Computed values

According to GGA-PBEsol, hexagonal Ge1 Ni1 Ti1 [P-62m] (on the lattice of TiPdGe) has a near-Fermi-level density of states (DOS, window half-width ≈ 0.2 eV) of 0.701 states/eV per atom.
According to LDA, hexagonal close-packed Ir (+1.2% biaxial strain in the (11-20) plane) has a near-Fermi-level density of states (DOS, window half-width ≈ 0.2 eV) of 1.194 states/eV per atom and a mean Fermi velocity ⟨vF⟩ of 5.297 10⁵ m/s.
According to HSEsol, Co7In [Fm-3m] has a near-Fermi-level density of states (DOS, window half-width ≈ 0.2 eV) of 0.442 states/eV per atom, a spin polarisation near the Fermi level of -40.47 % and a maximum site-projected spin moment of 1.871 μB.
At the GGA-PBEsol level, KSnO3 [P4mm] shows a near-Fermi-level density of states (DOS, window half-width ≈ 0.2 eV) of 1.215 states/eV per atom, an elastic stiffness coefficient c11 of 111.7 GPa, an elastic stiffness coefficient c12 of 64.61 GPa, an elastic stiffness coefficient c13 of 33.13 GPa, an elastic stiffness coefficient c33 of 47.73 GPa and an elastic stiffness coefficient c44 of 21.54 GPa.
According to MS-B86bl, tetragonal Cu2 Sb1 Ti1 [P4/mmm] has a near-Fermi-level density of states (DOS, window half-width ≈ 0.2 eV) of 0.433 states/eV per atom and a mean Fermi velocity ⟨vF⟩ of 4.735 10⁵ m/s.
At the WC level, rhombohedral Al2 Ti3 [R-3m] shows a near-Fermi-level density of states (DOS, window half-width ≈ 0.2 eV) of 0.892 states/eV per atom, a spin polarisation near the Fermi level of -1.17 % and a maximum site-projected spin moment of 0.330 μB.
At the r²SCAN level, tetragonal As1 La2 Te1 [P4/mmm] (on the lattice of La2AsSe) shows a near-Fermi-level density of states (DOS, window half-width ≈ 0.2 eV) of 0.360 states/eV per atom and a mean Fermi velocity ⟨vF⟩ of 7.286 10⁵ m/s.
According to WC, tetragonal Al1 Hf1 S1 [P4/nmm] has a near-Fermi-level density of states (DOS, window half-width ≈ 0.2 eV) of 0.337 states/eV per atom.
At the GGA-PBEsol level, monoclinic Al2 In1 [C2/m] shows a near-Fermi-level density of states (DOS, window half-width ≈ 0.2 eV) of 0.441 states/eV per atom, a mean Fermi velocity ⟨vF⟩ of 11.46 10⁵ m/s, an arithmetic mean of the Voigt and Reuss shear moduli of 11.42 GPa, a Young's modulus E in the Hill approximation of 32.20 GPa, a Poisson's ratio from the Hill-averaged bulk and shear moduli of 0.410 and a vL (polycrystal) of 3.939 km s⁻¹.
According to AM05, orthorhombic C3 Mo1 N1 Ti3 [Amm2] has a near-Fermi-level density of states (DOS, window half-width ≈ 0.2 eV) of 0.369 states/eV per atom.
At the HISS level, orthorhombic C4 Hf2 Mo1 Zr1 [Pmmm] (remark: doubtful: the average over energy may be far from the value at the Fermi level itself, and can even change the other way) shows a near-Fermi-level density of states (DOS, window half-width ≈ 0.2 eV) of 0.269 states/eV per atom.
According to GGA-PBEsol, tetragonal Mo3 Ta2 V1 [P4/mmm] (on the lattice of Ta2NbMo3) has a near-Fermi-level density of states (DOS, window half-width ≈ 0.2 eV) of 0.755 states/eV per atom, a direction-averaged ωp of 7.407 eV, an intraband plasma frequency ωp (E ∥ ab) of 7.619 eV, a Drude ħω_p (c-axis component) of 6.962 eV, a directionally averaged resistivity–mean free path product of 6.982 10⁻¹⁶ Ω m² and a basal-plane ρλ of 6.640 10⁻¹⁶ Ω m².
According to GGA-PBEsol, orthorhombic B4 V1 Zr2 [Immm] has a near-Fermi-level density of states (DOS, window half-width ≈ 0.2 eV) of 0.420 states/eV per atom, an arithmetic mean of the Voigt and Reuss shear moduli of 151.3 GPa, a Young's modulus E in the Hill approximation of 364.7 GPa, a Poisson's ratio from the Hill-averaged bulk and shear moduli of 0.205, a vL (polycrystal) of 8.188 km s⁻¹ and a speed of sound (shear waves, polycrystal) of 4.988 km s⁻¹.
At the r²SCAN level, tetragonal Al4 As2 In1 N3 [I-4m2] shows a near-Fermi-level density of states (DOS, window half-width ≈ 0.2 eV) of 0.061 states/eV per atom.
At the LDA+SOC level, tetragonal Cu3 Rh1 [I4/mmm] shows a near-Fermi-level density of states (DOS, window half-width ≈ 0.2 eV) of 0.649 states/eV per atom.
According to LDA (VWN)+SOC, Mg2Ni3Si Laves phase has a near-Fermi-level density of states (DOS, window half-width ≈ 0.2 eV) of 0.388 states/eV per atom.
According to r²SCAN, rhombohedral Al1 In4 P1 Sb4 [R3m] has a near-Fermi-level density of states (DOS, window half-width ≈ 0.2 eV) of 0.032 states/eV per atom.
At the HSE level, Hf3Fe2Ni [P4/mmm] (+1% uniaxial strain along [100]) shows a near-Fermi-level density of states (DOS, window half-width ≈ 0.2 eV) of 0.564 states/eV per atom, an elastic strain energy of 0.978 meV atom⁻¹ and a uniaxial stress (+ tensile, − compressive) of 2.112 GPa.
At the r²SCAN level, cubic Au2 Cd1 Y1 [Fm-3m] shows a near-Fermi-level density of states (DOS, window half-width ≈ 0.2 eV) of 0.501 states/eV per atom and a mean Fermi velocity ⟨vF⟩ of 7.721 10⁵ m/s.
At the HSE level, La2PdAgGe2 [P-6m2] shows a near-Fermi-level density of states (DOS, window half-width ≈ 0.2 eV) of 0.349 states/eV per atom.
At the optPBE-vdW level, tetragonal B1 La1 N1 Pt1 [P4/nmm] shows a near-Fermi-level density of states (DOS, window half-width ≈ 0.2 eV) of 0.335 states/eV per atom.
According to WC, tetragonal Pd2 Pt1 Ti1 [P4/mmm] (remark: doubtful: the average over energy may be far from the value at the Fermi level itself, and can even change the other way) has a near-Fermi-level density of states (DOS, window half-width ≈ 0.2 eV) of 0.411 states/eV per atom and a mean Fermi velocity ⟨vF⟩ of 2.364 10⁵ m/s.
At the N12 level, tetragonal Mo3 Nb4 Ti1 [P4/mmm] shows a near-Fermi-level density of states (DOS, window half-width ≈ 0.2 eV) of 1.042 states/eV per atom.
At the GGA-PBEsol level, hexagonal Ge2 Hf1 Pt4 Y1 [P-6m2] shows a near-Fermi-level density of states (DOS, window half-width ≈ 0.2 eV) of 0.192 states/eV per atom, an arithmetic mean of the Voigt and Reuss shear moduli of 67.43 GPa, a Young's modulus E in the Hill approximation of 179.0 GPa, an elastic stiffness coefficient c11 of 276.1 GPa, an elastic stiffness coefficient c12 of 167.8 GPa and an elastic stiffness coefficient c13 of 101.1 GPa.
At the TM level, orthorhombic Hf1 Nb1 Pd4 [Pmmm] (on the lattice of TaNbPd4) shows a near-Fermi-level density of states (DOS, window half-width ≈ 0.2 eV) of 0.635 states/eV per atom.
According to LDA, Zr2NbIr2 [Immm] (on the lattice of Zr2NbCo2) has a near-Fermi-level density of states (DOS, window half-width ≈ 0.2 eV) of 0.741 states/eV per atom.
At the WC level, ZrPd2 [Fddd] shows a near-Fermi-level density of states (DOS, window half-width ≈ 0.2 eV) of 0.372 states/eV per atom.
According to r²SCAN, A15 V3Si [Pm-3n] (+1.6% uniaxial strain along [111]) has a near-Fermi-level density of states (DOS, window half-width ≈ 0.2 eV) of 1.411 states/eV per atom, an elastic strain energy of 1.490 meV atom⁻¹ and a uniaxial stress (+ tensile, − compressive) of 2.790 GPa.
At the rVV10 level, trigonal C1 Si1 V1 Zr1 [P-3m1] (on the lattice of TiVCSi) shows a near-Fermi-level density of states (DOS, window half-width ≈ 0.2 eV) of 0.413 states/eV per atom.
According to r²SCAN, orthorhombic As3 Sc4 Te1 [Cmmm] has a near-Fermi-level density of states (DOS, window half-width ≈ 0.2 eV) of 0.274 states/eV per atom.
At the GGA-PBEsol level, rhombohedral Ca1 Ga1 Ni1 Sr1 [R3m] shows a near-Fermi-level density of states (DOS, window half-width ≈ 0.2 eV) of 0.845 states/eV per atom, a mean Fermi velocity ⟨vF⟩ of 3.821 10⁵ m/s, an arithmetic mean of the Voigt and Reuss shear moduli of 7.23 GPa, a Young's modulus E in the Hill approximation of 19.91 GPa, an elastic stiffness coefficient c11 of 53.04 GPa and an elastic stiffness coefficient c12 of 39.72 GPa.
At the HISS level, orthorhombic Au5 Pt1 [Cmmm] shows a near-Fermi-level density of states (DOS, window half-width ≈ 0.2 eV) of 0.212 states/eV per atom.